According to PBEsol+DMFT, MnIn₃Cd₂S₈ (R3̄m) (on the lattice of Mg2In3MnS8) has a largest lasting moment of a d shell in the paramagnet of 3.885 μB and a largest instantaneous moment of a d shell of 4.020 μB. According to PBEsol+DMFT, GaV₂Cl₆ (C2/m) has a largest lasting moment of a d shell in the paramagnet of 2.886 μB and a largest instantaneous moment of a d shell of 3.000 μB. At the PBEsol+DMFT level, Ti₅Co₆Ta (Cmmm) shows a largest lasting moment of a d shell in the paramagnet of 0.554 μB, a largest instantaneous moment of a d shell of 1.624 μB and a mass enhancement of the quasiparticles of 1.758. At the PBEsol+DMFT level, Sn₄Co₃ (R3̄m) (on the lattice of Rh3Sn4) shows a largest lasting moment of a d shell in the paramagnet of 0.624 μB, a largest instantaneous moment of a d shell of 1.460 μB and a mass enhancement of the quasiparticles of 1.740. At the PBEsol+DMFT level, D019 Fe3Ge (P63/mmc) (+2.4% uniaxial strain along [0001], other dimensions held) shows a largest lasting moment of a d shell in the paramagnet of 1.476 μB, a largest instantaneous moment of a d shell of 2.185 μB and a mass enhancement of the quasiparticles of 3.695. According to PBEsol+DMFT, CoFeCrYC (Pmmm) (-3% biaxial strain in the (001) plane) has a largest lasting moment of a d shell in the paramagnet of 1.338 μB, a largest instantaneous moment of a d shell of 2.300 μB and a mass enhancement of the quasiparticles of 2.276. According to PBEsol+DMFT, NiPd₂Fe (P2/m) (at 12 GPa) has a largest lasting moment of a d shell in the paramagnet of 2.766 μB and a largest instantaneous moment of a d shell of 2.916 μB. At the PBEsol+DMFT level, MnAuCoGe (F-43m) (on the lattice of MnRhCoGe) shows a largest lasting moment of a d shell in the paramagnet of 3.439 μB and a largest instantaneous moment of a d shell of 3.594 μB. According to PBEsol+DMFT, Ti₂Se (P6₃/mmc) has a largest lasting moment of a d shell in the paramagnet of 0.132 μB, a largest instantaneous moment of a d shell of 1.631 μB and a mass enhancement of the quasiparticles of 1.216. According to PBEsol+DMFT, Ni₂Nb (I4/mmm) has a largest lasting moment of a d shell in the paramagnet of 0.109 μB, a largest instantaneous moment of a d shell of 1.746 μB and a mass enhancement of the quasiparticles of 1.244. According to PBEsol+DMFT, Co₂ScSi₂ (I4/mmm) has a largest lasting moment of a d shell in the paramagnet of 0.080 μB, a largest instantaneous moment of a d shell of 1.348 μB and a mass enhancement of the quasiparticles of 1.185. According to PBEsol+DMFT, Cu₂CoMgB (P4/mmm) has a largest lasting moment of a d shell in the paramagnet of 0.515 μB, a largest instantaneous moment of a d shell of 1.407 μB and a mass enhancement of the quasiparticles of 1.738.